DFT results

Rh₂VAl in Fm-3m by DFT (PBEsol) => formation energy -0.64 eV atom⁻¹
BaMg₂Cu₃ in P4/mmm by hybrid DFT (HSE06) => formation energy 0.04 eV atom⁻¹
Ir₄HgTl₃ in P4/mmm by DFT-LDA (remark: doubtful: it includes the strain energy of another functional's geometry) => formation energy 0.55 eV atom⁻¹
Ca₃PSb in Pmmn by DFT (r2SCAN) => formation energy -1.27 eV atom⁻¹
Sc2Hf2CoIrCu2 in P-4m2 by optPBE-vdW (remark: doubtful: it includes the strain energy of another functional's geometry) => formation energy -0.49 eV atom⁻¹
Ba₂AgCd₄Al₃ in P-4m2 by BEEF-vdW => formation energy -0.19 eV atom⁻¹
YCo₂NiGa₄ in R-3m by OFR2 (remark: doubtful: it includes the strain energy of another functional's geometry) => formation energy -0.41 eV atom⁻¹
Ag₂Au₃In in C2 by DFT (PBEsol) => formation energy -0.11 eV atom⁻¹
SnTe3 in P4/nmm, started as P4/nmm by r²SCAN+rVV10 => formation energy -0.09 eV atom⁻¹
HfPt₂Se₅Te in Cm by r²SCAN+rVV10 => formation energy -0.71 eV atom⁻¹
RbTiSe₂ in C2/c by DFT (r2SCAN) => formation energy -1.44 eV atom⁻¹
Sc4NiPt2Co in R-3m by DFT (r2SCAN) => formation energy -0.85 eV atom⁻¹
MgNiGe₂ in Cmcm by SOGGA => formation energy -0.25 eV atom⁻¹
TiFe₂In in P4/mmm by WC (remark: doubtful: it includes the strain energy of another functional's geometry) => formation energy -0.08 eV atom⁻¹
CdSn₃O₄ in I4mm by rVV10 => formation energy -1.30 eV atom⁻¹
Sc₃Ag₂ in I4/mmm by DFT (PBEsol) => formation energy -0.16 eV atom⁻¹
Hf2WCr2Mo in C2/m by OFR2 => formation energy -0.09 eV atom⁻¹
copper aluminum dioxide in I-42d by DFT (r2SCAN) => formation energy -2.14 eV atom⁻¹
CdPb₄Te₂Se₃ in Cm by DFT (PBEsol) => formation energy -0.43 eV atom⁻¹
Hf₄Ir₃Au in Pm by DFT (PBEsol) => formation energy -0.81 eV atom⁻¹
Si₃Sb₄ in P-43m by WC => formation energy 0.20 eV atom⁻¹
Y₂ScRu₉ in R-3m by SevenNet-0 (machine-learned potential) => formation energy -0.15 eV atom⁻¹
Ti₄NiAl₅ in P4/mmm by MS1 (remark: doubtful: it includes the strain energy of another functional's geometry) => formation energy -0.49 eV atom⁻¹
BaLa2Ir in R-3m by vdW-DF-cx => formation energy -0.33 eV atom⁻¹